pair of neutral Lu and Hg atoms in vacuum, lowest-lying state found, measured from the free-atom dissociation limit; scalar-relativistic ωB97M-V (remark: not checked against measurements); interaction energy (2.8 Å apart): -0.173 eV
an isolated pair of neutral La and Re atoms, lowest electronic state found, relative to the separate atoms; scalar-relativistic LDA (remark: not checked against measurements; lacks spin-orbit coupling, which matters here); interaction energy (1.1 Å apart): 186.3 eV; interaction energy (1.2 Å apart): 113.3 eV; interaction energy (1.3 Å apart): 67.82 eV; interaction energy (1.4 Å apart): 39.24 eV; interaction energy (1.5 Å apart): 21.20 eV; interaction energy (1.6 Å apart): 9.887 eV
an isolated pair of neutral Lu atoms, lowest electronic state found, relative to the separate atoms; scalar-relativistic PBE0 (remark: not checked against measurements); interaction energy (1.5 Å apart): 26.42 eV; interaction energy (1.6 Å apart): 17.52 eV; interaction energy (1.8 Å apart): 7.879 eV; interaction energy (2 Å apart): 3.395 eV; interaction energy (2.2 Å apart): 1.171 eV; interaction energy (2.4 Å apart): -0.101 eV